Computed values

crystal & space group & system & method & remark & result & observed \\
\hline
SnGe2STe2 & P-3m1 & at 1 GPa & DFT (LDA) & doubtful & mean density of states in a window of roughly ±0.2 eV centred on E$_F$ 0.035 states/eV per atom & - \\
HfTe & P4/nmm & +1.2% (001) biaxial strain & LDA (VWN) & - & mean density of states in a window of roughly ±0.2 eV centred on E$_F$ 0.626 states/eV per atom; mean Fermi speed 3.172 10⁵ m/s & - \\
Au$_4$Hf & I4/m & - & WC & - & mean density of states in a window of roughly ±0.2 eV centred on E$_F$ 0.263 states/eV per atom & - \\
CoUP$_2$ & P4/nmm & - & DFT-PBEsol & - & mean density of states in a window of roughly ±0.2 eV centred on E$_F$ 1.632 states/eV per atom; spin polarization around the Fermi energy 46.40 %; largest atomic spin magnetic moment 1.151 μB & - \\
BiInAu$_2$ & Pmmm & - & DFT-PBEsol & - & mean density of states in a window of roughly ±0.2 eV centred on E$_F$ 0.424 states/eV per atom; mean Fermi speed 10.52 10⁵ m/s & - \\
Co$_3$Ir$_3$Mo$_2$ & Pm & - & AM05 & - & mean density of states in a window of roughly ±0.2 eV centred on E$_F$ 0.941 states/eV per atom; spin polarization around the Fermi energy 5.76 %; largest atomic spin magnetic moment 0.353 μB & - \\
UPS & I4/mmm & - & DFT (LDA) & - & mean density of states in a window of roughly ±0.2 eV centred on E$_F$ 1.645 states/eV per atom; spin polarization around the Fermi energy 54.12 %; largest atomic spin magnetic moment 1.318 μB & UPS (ZrSiS type, P4/nmm): ordered moment 1.6 μB (for U) \\
Au3AsSe4 & P-43m & - & DFT-HSE06 & - & mean density of states in a window of roughly ±0.2 eV centred on E$_F$ 0.311 states/eV per atom & - \\
Ru4PtNi & P3m1 & - & DFT-HSE06 & - & mean density of states in a window of roughly ±0.2 eV centred on E$_F$ 0.670 states/eV per atom & - \\
Ir$_4$Cr & I4/m & - & DFT-PBEsol & doubtful & mean density of states in a window of roughly ±0.2 eV centred on E$_F$ 0.942 states/eV per atom & - \\
Zn$_2$Ni$_4$IrCoC$_2$ & I4/mmm & - & rMS-RPBEl & - & mean density of states in a window of roughly ±0.2 eV centred on E$_F$ 0.603 states/eV per atom & - \\
CuCo$_4$Ta & F-43m & +1.5% (001) biaxial strain & DFT-PBEsol & - & mean density of states in a window of roughly ±0.2 eV centred on E$_F$ 1.357 states/eV per atom; spin polarization around the Fermi energy -53.99 %; largest atomic spin magnetic moment 0.769 μB; magnetocrystalline anisotropy energy (positive for an easy axis) 0.039 meV/atom; magnetocrystalline anisotropy energy density (positive for an easy axis) 0.537 MJ/m³; m$_L$ (most magnetic element) 0.061 μB & - \\
SnZrSe$_2$Te$_2$ & P-3m1 & - & rev-vdW-DF2 & - & mean density of states in a window of roughly ±0.2 eV centred on E$_F$ 0.213 states/eV per atom & - \\
ZnCo$_2$W & P4/mmm & -1.6% (001) biaxial strain & DFT (LDA) & - & mean density of states in a window of roughly ±0.2 eV centred on E$_F$ 0.732 states/eV per atom; mean Fermi speed 3.916 10⁵ m/s; strain energy per atom 6.568 meV/atom; average in-plane normal stress (+ tensile, − compressive) -5.519 GPa & - \\
MnP-type ZrTe & Pnma & at 3 GPa & DFT-HSE06 & - & mean density of states in a window of roughly ±0.2 eV centred on E$_F$ 0.312 states/eV per atom & - \\
AuTi$_4$AsC$_2$ & P-6m2 & at the lattice parameters of Ti$_4$AuAsN$_2$ & revTPSS & - & mean density of states in a window of roughly ±0.2 eV centred on E$_F$ 0.709 states/eV per atom & - \\
Cd$_4$Sb$_2$Te & I4/mmm & - & PBEsol+D3(BJ) & - & mean density of states in a window of roughly ±0.2 eV centred on E$_F$ 0.602 states/eV per atom & - \\
Pd$_2$HfSe$_6$ & C2/m & - & rVV10 & - & mean density of states in a window of roughly ±0.2 eV centred on E$_F$ 0.211 states/eV per atom & - \\
epsilon-SnAg$_3$ & Pmmn & - & HISS & - & mean density of states in a window of roughly ±0.2 eV centred on E$_F$ 0.209 states/eV per atom & - \\
GaCoFeV & F-43m & -1.6% uniaxial strain parallel to [001] & WC & - & mean density of states in a window of roughly ±0.2 eV centred on E$_F$ 0.794 states/eV per atom; mean Fermi speed 1.490 10⁵ m/s; spin polarization around the Fermi energy 81.23 %; largest atomic spin magnetic moment 0.547 μB & - \\
Sn$_4$Cu$_3$Au & C2/m & -0.8% (100) biaxial strain & DFT-r2SCAN & - & mean density of states in a window of roughly ±0.2 eV centred on E$_F$ 0.304 states/eV per atom; strain energy per atom 1.516 meV/atom; average in-plane normal stress (+ tensile, − compressive) -1.392 GPa & - \\
La5CoSn & P4/mmm & - & DFT-PBEsol & - & mean density of states in a window of roughly ±0.2 eV centred on E$_F$ 1.241 states/eV per atom & - \\
CoIr$_2$Nb & Cmcm & - & DFT-r2SCAN & - & mean density of states in a window of roughly ±0.2 eV centred on E$_F$ 0.517 states/eV per atom & - \\
Ga$_3$AuSc$_3$Ge$_2$ & P-62m & at the lattice parameters of Sc$_3$NiGa$_3$Ge$_2$ & DFT-PBEsol & - & mean density of states in a window of roughly ±0.2 eV centred on E$_F$ 0.538 states/eV per atom & - \\